a free-standing (111) film of 6 cation layers cut from polar orthorhombic (Pca21) HfO2, polar axis c, 1×2 cell, with 2 × (OH⁻ added on the positive face and H⁺ added on the negative face), doped with 2 La for Hf and 1 O vacancy per 90 Å² cell, dopants in the outermost cation layer at the polarization's negative face; r²SCAN+rVV10 (remark: not checked against measurements; includes a lasting rearrangement of the host; sensitive to the arrangement of H; the k-mesh can miss a band edge); ionization energy at the positive polar face: 6.51 eV; E_vac − E_VBM at the negative polar surface: 5.54 eV; EA of the positively polarized surface: 2.17 eV; electron affinity χ of the negatively poled surface: 1.20 eV; theoretical bandgap energy (counting any surface states): 4.34 eV
a bilayer of SnSSe (S-Sn-Se from the bottom) on PtSe2 in AbC BaC stacking, sites lettered from the bottom, anions in capitals, strained to a common lattice; DFT-LDA (remark: not checked against measurements); stacking energy ΔE_stack relative to the AbC AcB registry: -13.74 meV per unit cell; spacing of the atomic planes bounding the van der Waals gap: 2.743 Å; change in electrostatic potential from the bottom vacuum to the top vacuum: 130.3 mV; ω_shear (rigid layers): 18.4 1/cm; interlayer breathing mode frequency in the rigid-layer approximation: 31.0 1/cm